alpha-quartz germanium(IV) oxide in P3$_{1}$21, N replacing O adjacent to N replacing O (N$_\text{O}$–N$_\text{O}$), charge 0, atom: Ge with 3 O at 1.75 to 1.77 Å and 1 N at 1.85 Å, 1.9 Å from the defect by PBEsol ΔSCF on r2SCAN geometries (remark: such values missed their lab check) → Ge 2p core-level shift (CLS) referenced to the ideal bulk crystal 0.00 eV
SiO$_{2}$/Si$_{0.75}$Ge$_{0.25}$(001) strained to Si, Ge atom (bonded to 3 Si at 2.38 to 2.41 Å and 1 Ge at 2.43 Å; 4.8 Å from the defect's centre; 6.2 Å into the Si0.75Ge0.25 from the interface) at interstitial H (charge -1; 8.7 Å into the Si0.75Ge0.25 from the interface) in a stack by PBEsol ΔSCF on HSE06 geometries (remark: atoms' shifts narrowly missed their lab check; one small model of the interface; the alloy is an ordered stand-in) → Ge 2p core-level shift relative to the same atom in the defect-free structure -0.33 eV, initial-state contribution to the Ge 2p core-level shift relative to the same atom without the defect -0.32 eV, final-state relaxation contribution to the Ge 2p BE shift vs. the same atom with no defect -0.01 eV
germanium, substitutional B adjacent to substitutional S (B$_\text{Ge}$–S$_\text{Ge}$), at the measured lattice, charge +1, atom: Ge with 1 S at 2.43 Å and 3 Ge at 2.45 to 2.47 Å, 2.4 Å from the defect by PBEsol ΔSCF on r2SCAN geometries (remark: such values missed their lab check; one k-point can split like atoms by about 0.3 eV; less sure, as charge may have moved towards the hole) → Ge 2p core-level shift (CLS) referenced to the ideal bulk crystal 0.67 eV
pseudomorphic Si0.5Ge0.5 on Si(001), Ge atom (bonded to 3 Si at 2.41 to 2.46 Å; 3.5 Å from the defect's centre; 0.5 Å into the Si0.5Ge0.5 from the interface) at a Si vacancy (charge -2; 2.0 Å into the Si from the interface) in a stack by r2SCAN ΔSCF on HSE06 geometries (remark: atoms' shifts narrowly missed their lab check; one small model of the interface) → Ge 2p core-level shift relative to the same atom in the defect-free structure -1.06 eV
wurtzite AlN in P63mc, Ge on Al's site next to a vacancy of N, charge -2, atom: Ge with 3 N at 2.34 to 2.86 Å and 4 Al at 2.36 to 2.89 Å, part of the defect by HSE06 ΔSCF on r2SCAN geometries (remark: such values missed their lab check) → Ge 2p core-level shift with respect to Ge_Al in the +1 charge state -4.44 eV
diamond (carbon), substitutional Ge adjacent to substitutional N (Ge$_\text{C}$–N$_\text{C}$), charge +1, atom: Ge with 3 C at 1.76 Å and 1 N at 1.79 Å, part of the defect by PBEsol ΔSCF on r2SCAN geometries (remark: such values missed their lab check; one k-point can split like atoms by about 0.3 eV) → Ge 2p core-level shift with respect to Ge_C in the 0 charge state 1.71 eV
zinc-blende Si$_{0.5}$Ge$_{0.5}$, Cu replacing Si (Cu$_\text{Si}$), an ordered alloy, charge -1, atom: Ge with 1 Cu at 2.31 Å and 3 Si at 2.37 to 2.41 Å, 2.3 Å from the defect by HSE06 ΔSCF on r2SCAN geometries (remark: such values missed their lab check; the ground state's spin is unsure; one k-point can split like atoms by about 0.3 eV) → Ge 2p core-level shift (CLS) referenced to the ideal bulk crystal -1.00 eV
GeO2 on Ge(001), Ge atom (bonded to 2 O at 1.75 to 2.04 Å and 2 Ge at 2.43 to 2.45 Å; 2.5 Å from the defect's centre; 1.0 Å into the Ge from the interface) at interstitial H (charge +1; 0.1 Å into the amorphous GeO2 from the interface) in a stack by r2SCAN ΔSCF on HSE06 geometries (remark: atoms' shifts narrowly missed their lab check; one small model of the interface) → ΔE$_{B}$(Ge 2p) referenced to the mean E$_{B}$ inside the Ge without the defect 1.53 eV
cubic yttrium sesquioxide in Ia$\bar{3}$, Ge replacing Y adjacent to an O vacancy (Ge$_\text{Y}$–V$_\text{O}$), charge -1, on the Y site with 6 O at 2.25 to 2.33 Å, atom: Ge with 2 O at 1.91 to 1.92 Å and 2 Y at 3.00 to 3.01 Å, part of the defect by PBEsol ΔSCF on r2SCAN geometries (remark: such values missed their lab check) → Ge 2p core-level shift with respect to Ge_Y in the +1 charge state -2.58 eV
beta-gallium sesquioxide, Ge replacing Ga adjacent to a H interstitial defect (Ge$_\text{Ga}$–H$_\text{i}$), charge 0, on the Ga site with 4 O at 1.84 to 1.87 Å, atom: Ge with 1 H at 1.57 Å and 4 O at 1.82 to 1.87 Å, part of the defect by HSE06 ΔSCF on r2SCAN geometries (remark: such values missed their lab check) → Ge 2p core-level shift with respect to Ge_Ga in the +1 charge state -1.23 eV